Calculated properties

[LDA (VWN)] rocksalt YS, (001) face, film thickness 8.3 Å: density of states within about 0.2 eV of the Fermi level = 0.350 states/eV per atom